Simulation summary

Task: estimate the GGA-PBEsol result for neutral arsenic on the phosphorus site in ordered HfAs0.5P0.5 (space group P6_3/mmc, #194) (32-atom supercell, elemental reference states).
Answer: formation energy 0.90 eV

Q: What does r²SCAN give for Sn substituting for P in Zn2MnPN4 (space group Fmm2) (1 in 4) (remark: doubtful)?
A: The theoretical widest gap in the density of states around EF is 0.465 eV.

Task: estimate the HSE result for a (110)-oriented NbPdGa surface (space group I4mm, #107) (film 10.2 angstroms in thickness) (remark: doubtful: it includes the strain energy of another functional's geometry).
Answer: surface energy γ 1.90 J/m^2

Q: What does N12 give for a (001)-oriented pyrite-type GeN2 surface (space group Pa-3, #205) (film 11.7 angstroms in thickness)?
A: The CBM depth below vacuum is 3.42 eV.

Q: What does r²SCAN give for a (110)-oriented Au5Ag4Ge surface (space group P4/mmm, #123) (film 8.2 angstroms in thickness)?
A: The ⟨dNN⟩ is 2.831 Å, the slab thickness between the outermost nuclei is 6.721 Å and the smallest interatomic separation is 2.712 Å.

Task: estimate the BEEF-vdW result for hexagonal Ni3N.
Answer: DOS near EF (about ±0.4 eV) 0.707 states/eV per atom

Q: What does GGA-PBEsol give for a (100)-cut slab of Ir4Al (~9 Å thick ({310} of the parent cubic lattice), outermost Ir replaced by Pt)?
A: The DOS near EF (about ±0.2 eV) is 0.853 states/eV per atom.

Task: estimate the HSEsol result for a (11-20)-oriented Mo3RuCo2Si3 surface (space group P3m1, #156) (film 3.9 angstroms in thickness).
Answer: DOS near EF (about ±0.2 eV) 0.492 states/eV per atom